Simulation summary

LAK on r2SCAN geometries predicts that a Zn atom (bonded to 4 O; 3.46 Å from the defect) at an O vacancy (charge 0; the missing O was bonded to 2 In and 1 Ga; nearest metals In at 1.6 Å, Ga at 1.7 Å, In at 2.2 Å, In at 3.1 Å and Zn at 3.5 Å) in amorphous phase of In-Ga-Zn-O with 3:1:1 cation stoichiometry (remark: such values missed their lab check; a learned potential made the glass) has a quadrupole coupling C_Q of ⁶⁷Zn of 23.2 MHz.
DD-r2SCAN predicts that the Si-H pair ($\mathrm{Si_{N}}$–$\mathrm{H_{i}}$) in β-trisilicon tetranitride (nitrogen site having 3 silicon neighbours, mean distance 1.74 Å, excess of spin-up over spin-down worth 0 μB at charge +2 and 1 μB at charge +1, charge +2 relaxed to a metastable form) (remark: one charge is never the lowest (negative U); the pair isn't bound at some charges) has a transition level above valence band (+2/+1) of 1.91 eV and a transition level below conduction band (+2/+1) of 5.04 eV.
HSE06 on r2SCAN+rVV10 geometries gives polar o-ZrO$_2$ with 6.25% of the cations replaced by La and 1.56% of the O sites left vacant as compensation (Zr$_{30}$La$_2$O$_{63}$ SQS (one configuration), (111) film strained biaxially by 0%, collective polarization reversal with role reversal of polar and spacer layers) (remark: not checked against measurements) a switching barrier of 34.0 meV per formula unit.
HSE06-D3(BJ)//r2SCAN+rVV10 gives the reaction Al* + 3 F* + N2H4(g) → Al vacancy + AlF3(N2H4)(g) at a top Al atom (originally bonded to 3 O and 3 F) on fluorinated α-Al2O3(0001), with 15.3 F per nm² (1.37 nm² cell) (remark: not checked against measurements) an overall reaction energy per atom removed of 2.80 eV.
DD-RSH-CAM predicts that Ag on Nb's site in ferroelectric LiNbO3 in R3c has an emission width at 300 K (hole capture at charge -4) of 0.74 eV.
a mean-field microkinetic model on rev-vdW-DF2 (worse than guessing on published processes) predicts that thermal ALD cycle [CuCl]3/purge/CH$_3$CH$_2$I/purge/H$_2$/purge for Cu growth on Cu(111) (doses: 10 Pa for 2 s then 100 Pa for 10 s then 100 Pa for 10 s, with 5 s purges) (remark: this model missed its lab check; growth may be false or begin too cold, as the functionals may put it too far downhill; no growth of Cu) has a net Cu growth per cycle (100 °C) of 0.029 atoms/nm².
TASK predicts that an interstitial H defect in the near-interface region of a HfO$_2$/SiO$_2$/Si$_{0.75}$Ge$_{0.25}$(001) stack with the Si$_{0.75}$Ge$_{0.25}$ strained to match Si (1.4 Å deep in a-SiO$_2$ from interface 1 (top (001) surface of Si$_{0.75}$Ge$_{0.25}$), bonded to 2 Si at q = +1, to 1 Si at q = -1) (remark: one site in one model; one charge is only metastable; its rebonding leaves an atom further out short of a bond; its depth differs with its charge; the same calculation in HSE06 missed its lab check) has a transition level above valence band of Si0.75Ge0.25 (+1/0) of -0.07 eV.
hybrid DFT (HSE06) gives a Ta dopant on an Al site (TaAl) in ordered Ga$_{0.75}$Al$_{0.25}$P in P-43m (chemically ordered alloy) (remark: spin-orbit coupling matters here, and is left out; less sure for a partly filled d or f shell) a transition level above valence band (+2/+1) of 0.41 eV, a transition level below conduction band (+2/+1) of 1.88 eV, a transition level above valence band (+1/0) of 0.96 eV and a transition level below conduction band (+1/0) of 1.33 eV.
r2SCAN+rVV10//rev-vdW-DF2 predicts that surface-bound Al(CH$_3$)$_2$Cl on aluminum-terminated NiAl(100) (remark: the same calculation in rev-vdW-DF2 missed its lab check on binding energies) has a harmonic free energy of adsorption at 10 Pa (200 °C) of -0.80 eV, a harmonic free energy of adsorption at 10 Pa (300 °C) of -0.52 eV and a harmonic free energy of adsorption at 10 Pa (400 °C) of -0.25 eV.
binary-encounter-Bethe (BEB) theory on G0W0 levels//ωB97X-D3(BJ) gives gaseous Ta(NMe2)4 (name: tetrakis(dimethylamido)tantalum) (remark: not checked against measurements) a peak total electron-impact ionization cross section of 42.6 Å² and an electron energy at the peak of the ionization cross section of 70 eV.
r2SCAN-D4/SMD//B3LYP-D4 with no outer waters gives the aqueous equilibrium [Sn(C2H9N2)(OH)(H2O)3]²⁺ + C2H8N2 ⇌ [Sn(C2H8N2)(C2H9N2)(OH)]²⁺ + 3 H2O (ligand, in any protonation state: ethylenediamine) (remark: the same calculation in ωB97M-V/SMD missed its lab check; the method's mean absolute error on like measurements is 10.1 log units) a log10 of the binding constant at 25 °C of 11.2.
CCSD(T)//ωB97X-D3(BJ) predicts that the gas-phase reaction e + Ni(CO)$_2$(N$_2$) → CO⁺ + Ni(CO)(N$_2$) + 2e (remark: not checked against measurements; some of this molecule's thresholds have a large triples correction) has a thermochemical threshold energy at 0 K of 15.36 eV.